Computed values

compound; space group; system; theory; remark; result
HfRu2B2; I4/mmm; at 8 GPa; WC; -; DOS near EF (about ±0.2 eV) 0.590 states/eV per atom
Ba2NbO4; I4/mmm; -; r2SCAN+rVV10; -; DOS near EF (about ±0.2 eV) 0.403 states/eV per atom
Zr5C2N3; P-6m2; -; OFR2; -; DOS near EF (about ±0.2 eV) 0.493 states/eV per atom
Ti2SnN; R3m; -; HSE12s; -; "DOS near EF (about ±0.2 eV) 0.445 states/eV per atom; mean carrier speed at the Fermi energy 4.923 10⁵ m/s"
Nb4Cr; R-3m; -; DFT (LDA); -; DOS near EF (about ±0.2 eV) 1.145 states/eV per atom
MgLuAu2Zn2; P-3m1; on the lattice of MgLaAu2Zn2; revTPSS; -; DOS near EF (about ±0.2 eV) 0.413 states/eV per atom
Pd3B2; R-3c; -; vdW-DF-C09; -; DOS near EF (about ±0.2 eV) 0.175 states/eV per atom
VMnAl; I4mm; -; SCAN+rVV10; -; "DOS near EF (about ±0.2 eV) 0.876 states/eV per atom; mean carrier speed at the Fermi energy 2.557 10⁵ m/s"
L11 PdPt; -; -; vdW-DF-cx; -; "DOS near EF (about ±0.2 eV) 1.904 states/eV per atom; mean carrier speed at the Fermi energy 3.440 10⁵ m/s"
RhNiSi2; P4mm; -; AM05; -; "DOS near EF (about ±0.2 eV) 0.344 states/eV per atom; mean carrier speed at the Fermi energy 4.990 10⁵ m/s"
BaSnZnSb2; Cmc21; at 3 GPa; HSE03; -; DOS near EF (about ±0.2 eV) 0.123 states/eV per atom
α-NiS; P63/mmc; -; DFT-r2SCAN; -; DOS near EF (about ±0.2 eV) 0.626 states/eV per atom
Y3TiO; Pm-3m; on the lattice of Y3ZrO; DFT-r2SCAN; -; "DOS near EF (about ±0.2 eV) 1.457 states/eV per atom; directionally averaged bare plasma frequency 2.642 eV; mean ρ0 × λ over crystal directions 17.11 10⁻¹⁶ Ω m²"
VRu2Hg; Fm-3m; at 10 GPa; SCAN+rVV10; -; "DOS near EF (about ±0.2 eV) 1.035 states/eV per atom; mean carrier speed at the Fermi energy 2.695 10⁵ m/s"
Mg7Ga; Fm-3m; -; r2SCAN+D3(BJ)+SOC; -; DOS near EF (about ±0.2 eV) 0.396 states/eV per atom
Cu2SnS3; Imm2; -; DFT-PBEsol; -; DOS near EF (about ±0.2 eV) 0.067 states/eV per atom
Cd5Ag; P-6m2; -; DFT-r2SCAN; doubtful; DOS near EF (about ±0.2 eV) 0.193 states/eV per atom
ScSbSe; I4/mmm; on the lattice of ScAsSe; DFT-HSE06; doubtful: the k-mesh, or the interpolation on it, may be too coarse; DOS near EF (about ±0.2 eV) 0.041 states/eV per atom
Ca3Ag2Al; P4/mmm; -; DFT (LDA); -; DOS near EF (about ±0.2 eV) 0.645 states/eV per atom
CdHfAs2; R-3m; -; r2SCAN+SOC; -; "DOS near EF (about ±0.2 eV) 0.195 states/eV per atom; mean carrier speed at the Fermi energy 5.019 10⁵ m/s"
rutile VO2; P42/mnm; -; mBEEF; -; "DOS near EF (about ±0.2 eV) 0.453 states/eV per atom; near-EF spin polarization 100 %; max. atomic spin moment ms 1.191 Bohr magnetons"
W2Rh; Fd-3m; on the lattice of Cr2Rh; DFT-r2SCAN; -; DOS near EF (about ±0.2 eV) 0.469 states/eV per atom
ZrN; P-62m; +2.4% biaxial strain in the (0001) plane, other dimensions held; r2SCAN+rVV10; -; DOS near EF (about ±0.2 eV) 0.677 states/eV per atom
Y2PtAu; Fm-3m; -; DFT (LDA); -; "DOS near EF (about ±0.2 eV) 0.674 states/eV per atom; mean carrier speed at the Fermi energy 5.658 10⁵ m/s"
CuAu2In4; R-3m; -; DFT-r2SCAN; -; DOS near EF (about ±0.2 eV) 0.370 states/eV per atom
Hf3GeSn2; P3m1; -; LAK; -; DOS near EF (about ±0.2 eV) 0.554 states/eV per atom
MnSi2; P6422; -; LDA+SOC; -; "DOS near EF (about ±0.2 eV) 0.591 states/eV per atom; max. atomic spin moment ms 0.973 Bohr magnetons; largest orbital moment magnitude on any atom 0.003 Bohr magnetons"
TaTi2SiC4; P3m1; -; TM; -; DOS near EF (about ±0.2 eV) 0.332 states/eV per atom
HfTaW4; Cmmm; -; TM; -; DOS near EF (about ±0.2 eV) 0.646 states/eV per atom
VWCN; P3m1; +0.8% uniaxial strain along [11-20]; r2SCAN+SOC; -; "DOS near EF (about ±0.2 eV) 0.181 states/eV per atom; mean carrier speed at the Fermi energy 2.677 10⁵ m/s; energy difference ΔE with respect to the unstrained lattice 1.139 meV/atom; applied uniaxial stress (σ > 0 for tension) 4.716 GPa"
Ba4Pt; P2/m; -; DFT-HSE06; -; DOS near EF (about ±0.2 eV) 0.617 states/eV per atom
Mo2Ru4AgAl; R-3m; -1.2% uniaxial strain along [0001]; DFT-r2SCAN; -; "DOS near EF (about ±0.2 eV) 0.308 states/eV per atom; energy difference ΔE with respect to the unstrained lattice 2.033 meV/atom; applied uniaxial stress (σ > 0 for tension) -3.817 GPa"